Calculated properties

NaCaMgAlSi4O12 [C2] by hybrid DFT (HSE06) -> computed minimum direct energy gap 7.16 eV
copper(II) metasilicate [Pmma] by r2SCAN+U+rVV10 -> density ρ 4.16 g/cm^3, E<sub>hull</sub> (compound itself excluded from the hull) 35 meV atom⁻¹
Al<sub>2</sub>Si<sub>2</sub>O<sub>7</sub> [C2/c] by diffusion Monte Carlo on cohesion (with LDA's fixed nodes) -> E<sub>coh</sub> (DMC) 6.47 eV atom⁻¹
NaAlS<sub>2</sub> [I-42d] by diffusion Monte Carlo on cohesion (with LDA's fixed nodes) -> E<sub>coh</sub> (DMC) 4.10 eV atom⁻¹